r2SCAN meta-GGA run on amorphous 2:1:1 indium-gallium-zinc oxide, Ga atom (with a share of the trapped electrons; neighbours O at 1.85, 1.94 and 2.01 Å; nearest metal Ga at 2.64 Å; 1.59 Å from the defect) at an O vacancy (charge 0; the missing O was bonded to 1 In and 2 Ga; nearest metals Ga at 1.6 Å, Ga at 1.6 Å, In at 2.1 Å, Zn at 3.2 Å and In at 3.2 Å) (remark: a learned potential made the glass) finished: additional s electron count in the atom's sphere compared with its defect-free value = 0.07
r2SCAN meta-GGA run on a-InGaZnO4 (cooling rate 270 K/ps), In atom (with a share of the trapped electrons; neighbours O at 2.04, 2.14, 2.32 and 2.46 Å; nearest metal In at 2.84 Å; 3.39 Å from the defect) at interstitial H (charge -1; as a hydroxyl; nearest metals Ga at 2.3 Å, Ga at 2.3 Å, Zn at 2.4 Å, Zn at 2.5 Å and In at 3.2 Å) (remark: a learned potential made the glass; metals trap two of the electrons, and in HSE06 such forms are almost never as stable as charge +1; includes a lasting rearrangement of the glass) finished: additional s electron count in the atom's sphere compared with its defect-free value = 0.17
r2SCAN meta-GGA run on amorphous 4:2:3 indium-gallium-zinc oxide, In atom (with a share of the trapped electrons; neighbours O at 2.12, 2.20, 2.21, 2.23 and 2.29 Å; nearest metal In at 2.81 Å; 2.09 Å from the defect) at an O vacancy (charge 0; the missing O was bonded to 3 In; nearest metals In at 1.5 Å, In at 2.1 Å, In at 2.5 Å, Zn at 2.8 Å and Zn at 3.3 Å) (remark: a learned potential made the glass) finished: additional s electron count in the atom's sphere compared with its defect-free value = 0.06
r2SCAN meta-GGA run on amorphous In-Ga-O with In:Ga = 3:1, In atom (with a share of the trapped electrons; neighbours O at 2.12, 2.13, 2.27, 2.48 and 2.52 Å; nearest metal In at 2.98 Å; 3.8 Å from the defect) at interstitial H (charge -1; as a hydroxyl; nearest metals In at 2.6 Å, In at 2.8 Å, In at 2.8 Å, In at 2.9 Å and Ga at 3.0 Å) (remark: a learned potential made the glass; the structure isn't a minimum in HSE06; it may ionize in a larger cell; metals trap two of the electrons, and in HSE06 such forms are almost never as stable as charge +1; includes a lasting rearrangement of the glass) finished: additional s electron count in the atom's sphere compared with its defect-free value = 0.10
r2SCAN meta-GGA run on amorphous In-Ga-Zn oxide (In:Ga:Zn = 2:3:1), Ga atom (with a share of the trapped electrons; neighbours O at 1.93, 1.95 and 1.99 Å; nearest metal Zn at 2.51 Å; 1.77 Å from the defect) at an O vacancy holding one H (charge -1; as H on metal; the missing O was bonded to 1 In, 2 Ga and 1 Zn; nearest metals Zn at 1.5 Å, Ga at 1.8 Å, Ga at 2.1 Å, Zn at 2.6 Å and In at 3.6 Å) (remark: a learned potential made the glass; metals trap two of the electrons, and in HSE06 such forms are almost never as stable as charge +1) finished: additional s electron count in the atom's sphere compared with its defect-free value = 0.21
r2SCAN meta-GGA run on amorphous 2:2:1 indium-gallium-zinc oxide, In atom (with a share of the trapped electrons; neighbours O at 2.15, 2.21, 2.23, 2.24 and 2.30 Å; nearest metal In at 2.90 Å; 4.12 Å from the defect) at interstitial H (charge -1; as a hydroxyl; nearest metals In at 2.6 Å, In at 2.6 Å, In at 2.7 Å, Ga at 2.8 Å and In at 2.8 Å) (remark: a learned potential made the glass; it may ionize in a larger cell; metals trap two of the electrons, and in HSE06 such forms are almost never as stable as charge +1) finished: additional s electron count in the atom's sphere compared with its defect-free value = 0.07
r2SCAN meta-GGA run on amorphous 5:1:3 indium-gallium-zinc oxide, In atom (with a share of the trapped electrons; neighbours O at 2.11, 2.14, 2.16 and 2.16 Å; nearest metal In at 2.80 Å; 5.32 Å from the defect) at interstitial H (charge -1; as a hydroxyl; nearest metals Ga at 2.4 Å, Ga at 2.6 Å, Zn at 2.6 Å, In at 2.7 Å and In at 2.8 Å) (remark: a learned potential made the glass; it may ionize in a larger cell; metals trap two of the electrons, and in HSE06 such forms are almost never as stable as charge +1; includes a lasting rearrangement of the glass) finished: additional s electron count in the atom's sphere compared with its defect-free value = 0.09
r2SCAN meta-GGA run on amorphous 3:1:2 indium-gallium-zinc oxide, In atom (with a share of the trapped electrons; neighbours O at 2.12, 2.16, 2.25, 2.25 and 2.26 Å; nearest metal In at 2.82 Å; 2.38 Å from the defect) at an O vacancy holding one H (charge -1; as H on metal; the missing O was bonded to 3 In and 1 Zn; nearest metals Zn at 1.7 Å, In at 2.1 Å, In at 2.4 Å, In at 2.5 Å and In at 3.5 Å) (remark: a learned potential made the glass; it may ionize in a larger cell; metals trap two of the electrons, and in HSE06 such forms are almost never as stable as charge +1) finished: additional s electron count in the atom's sphere compared with its defect-free value = 0.07
r2SCAN meta-GGA run on amorphous 1:2:1 indium-gallium-zinc oxide, Ga atom (with a share of the trapped electrons; neighbours O at 1.92, 1.93 and 1.96 Å; nearest metal Ga at 2.58 Å; 1.51 Å from the defect) at an O vacancy (charge 0; the missing O was bonded to 2 Ga and 1 Zn; nearest metals Ga at 1.5 Å, Ga at 1.6 Å, Zn at 2.1 Å, Zn at 3.4 Å and Ga at 3.5 Å) (remark: a learned potential made the glass) finished: additional s electron count in the atom's sphere compared with its defect-free value = 0.10
r2SCAN meta-GGA run on amorphous In-Ga-O with In:Ga = 1:1, In atom (with a share of the trapped electrons; neighbours O at 2.14, 2.20, 2.31, 2.52 and 2.54 Å; nearest metal In at 3.04 Å; 2.67 Å from the defect) at interstitial H (charge -1; as a hydroxyl; nearest metals In at 2.4 Å, Ga at 2.5 Å, In at 2.5 Å, In at 2.7 Å and Ga at 3.0 Å) (remark: a learned potential made the glass; metals trap two of the electrons, and in HSE06 such forms are almost never as stable as charge +1; includes a lasting rearrangement of the glass) finished: additional s electron count in the atom's sphere compared with its defect-free value = 0.09
r2SCAN meta-GGA run on amorphous 1:3:6 indium-gallium-zinc oxide, Ga atom (with a share of the trapped electrons; neighbours O at 1.82, 1.88 and 1.93 Å; nearest metal Ga at 2.35 Å; 4.18 Å from the defect) at interstitial H (charge -1; as a hydroxyl; nearest metals Zn at 2.3 Å, Zn at 2.4 Å, Ga at 2.4 Å, Zn at 2.7 Å and Zn at 2.9 Å) (remark: a learned potential made the glass; metals trap two of the electrons, and in HSE06 such forms are almost never as stable as charge +1) finished: additional s electron count in the atom's sphere compared with its defect-free value = 0.08
r2SCAN meta-GGA run on amorphous Ga2O3, Ga atom (with a share of the trapped electrons; neighbours O at 1.88, 1.96, 1.97 and 2.18 Å; nearest metal Ga at 2.41 Å; 3.43 Å from the defect) at interstitial H (charge -1; as a hydroxyl; nearest metals Ga at 2.2 Å, Ga at 2.7 Å, Ga at 3.0 Å, Ga at 3.2 Å and Ga at 3.3 Å) (remark: a learned potential made the glass; metals trap two of the electrons, and in HSE06 such forms are almost never as stable as charge +1; includes a lasting rearrangement of the glass) finished: additional s electron count in the atom's sphere compared with its defect-free value = 0.13